Calculated properties

At the ωB97M-V//ωB97X-D3(BJ) level, the gas-phase dissociative electron attachment e⁻ + SiMe3(iPr) → SiMe2(iPr) + CH3⁻ (remark: not checked against measurements) shows a thermochemical threshold at 0 K of 3.98 eV.
According to B2GP-PLYP-D3(BJ)//ωB97X-D3(BJ), electron-attachment-induced NH2 loss from gas-phase GeF2(NH2) giving GeF2⁻ (remark: not checked against measurements) has a thermochemical threshold at 0 K of 0.64 eV.
According to ωB97M-V//ωB97X-D3(BJ), the loss of I⁻ from CCl2I2 on gas-phase electron attachment to leave neutral CCl2I (remark: not checked against measurements) has a thermochemical threshold at 0 K of -1.38 eV.
At the PBE0-D3(BJ)//ωB97X-D3(BJ) level, the gas-phase dissociative ionization e⁻ + HfCl4(OMe2) → HfCl3(OMe2)⁺ + Cl + 2 e⁻ (remark: not checked against measurements) shows a thermochemical threshold at 0 K of 10.63 eV.
At the ωB97M-V//ωB97X-D3(BJ) level, the gas-phase dissociative ionization e⁻ + MoO2(NEt2) → MoO2⁺ + NEt2 + 2 e⁻ (remark: not checked against measurements) shows a thermochemical threshold at 0 K of 12.45 eV.
According to ωB97M-V//ωB97X-D3(BJ), electron-attachment-induced CO loss from gas-phase ZnCl2(CO) giving ZnCl2⁻ (remark: not checked against measurements) has a thermochemical threshold at 0 K of -0.95 eV.
At the PBE0-D3(BJ)//ωB97X-D3(BJ) level, the loss of Br⁻ from BHBr2 on gas-phase electron attachment to leave neutral BHBr (remark: not checked against measurements) shows a thermochemical threshold at 0 K of 1.11 eV.
At the CCSD(T)//ωB97X-D3(BJ) level, the gas-phase dissociative ionization e⁻ + InMeF → InMe⁺ + F + 2 e⁻ (remark: not checked against measurements) shows a thermochemical threshold at 0 K of 11.03 eV.
According to r²SCAN-D4//ωB97X-D3(BJ), electron attachment to an isolated HfCl2(NH2) molecule with dissociation into neutral HfCl2 and the NH2⁻ anion (remark: not checked against measurements) has a thermochemical threshold at 0 K of 4.11 eV.
According to ωB97M-V//ωB97X-D3(BJ), the gas-phase dissociative electron attachment e⁻ + PO(OMe)2 → PO(OMe)⁻ + OCH3 (remark: not checked against measurements) has a thermochemical threshold at 0 K of 1.51 eV.
At the PBE0-D3(BJ)//ωB97X-D3(BJ) level, dissociative electron attachment to gas-phase GaI producing Ga⁻ and I (remark: not checked against measurements; an atom's spin-orbit lowering may be too small) shows a thermochemical threshold at 0 K of 3.16 eV.
At the B2GP-PLYP-D3(BJ)//ωB97X-D3(BJ) level, electron-impact polar dissociation of CdCl gas to Cl⁻ + Cd⁺ (remark: not checked against measurements) shows a thermochemical threshold at 0 K of 7.18 eV.